Calculated properties

At the DFT (r2SCAN) level, an interstitial Ta atom (Taᵢ) in 4H-SiC (P6₃mc) (4H polytype, charge +1) (remark: such values missed their lab check; the frozen core may make Si's shifts 10 to 20% too large) shows an initial-state Si 2p binding-energy shift from the perfect crystal (one atom 2.3 Å from the defect's centre, the lower in value of 2 sorts there) of 0.48 eV, an initial-state Si 2p binding-energy shift from the perfect crystal (mean over 2 atoms 2.3 Å from the defect's centre, the higher in value of 2 sorts there) of 0.88 eV, an initial-state Si 2p binding-energy shift from the perfect crystal (mean over 2 atoms 2.5 Å from the defect's centre) of 0.44 eV, an initial-state Si 2p binding-energy shift from the perfect crystal (one atom 2.7 Å from the defect's centre) of 0.49 eV and an initial-state Si 2p binding-energy shift from the perfect crystal (mean over 2 atoms 3.6 Å from the defect's centre) of 0.44 eV.
According to DFT (r2SCAN), an interstitial H atom adjacent to O-site S (Hᵢ–S_O) in alpha-quartz SiO₂ (P3₂21) (charge +1) (remark: such values missed their lab check; the frozen core may make Si's shifts 10 to 20% too large) has an initial-state Si 2p binding-energy shift from the perfect crystal (one atom 2.3 Å from the defect's centre) of 1.37 eV, an initial-state Si 2p binding-energy shift from the perfect crystal (one atom 2.4 Å from the defect's centre) of 1.47 eV, an initial-state Si 2p binding-energy shift from the perfect crystal (one atom 3.2 Å from the defect's centre) of 0.89 eV and an initial-state Si 2p binding-energy shift from the perfect crystal (one atom 3.7 Å from the defect's centre) of 0.89 eV.
At the DFT (r2SCAN) level, a vacancy of Si next to interstitial H in zinc-blende SiGe (F-43m) (an ordered alloy, charge +1) (remark: such values missed their lab check; one k-point can split like atoms by about 0.3 eV; the frozen core may make Si's shifts 10 to 20% too large) shows an initial-state Si 2p binding-energy shift from the perfect crystal (mean over 3 atoms 3.6 Å from the defect's centre) of 0.08 eV, an initial-state Si 2p binding-energy shift from the perfect crystal (mean over 6 atoms 3.9 Å from the defect's centre) of 0.25 eV and an initial-state Si 2p binding-energy shift from the perfect crystal (mean over 2 atoms 4.4 Å from the defect's centre) of 0.12 eV.
According to DFT (r2SCAN), Ge on Si's site next to interstitial O in diamond cubic Si (Fd-3m) (charge 0) (remark: such values missed their lab check; one k-point can split like atoms by about 0.3 eV; the frozen core may make Si's shifts 10 to 20% too large) has an initial-state Si 2p binding-energy shift from the perfect crystal (one atom 5.4 Å from the defect's centre) of -0.04 eV.